Computed values

| Crystal | Space group | Case | Theory | Work of adhesion to Ni(001) by r2SCAN [J/m²] | Wetting ratio with Ni(001) by r2SCAN | Energy of the interface with Ni(001) by r2SCAN [J/m²] |
|---|---|---|---|---|---|---|
| iridium hafnium silicide (Ir₂HfSi) | Pnma, orthorhombic | partner: Ni(001) | DFT (r2SCAN) | 3.85 | 0.75 | 1.00 |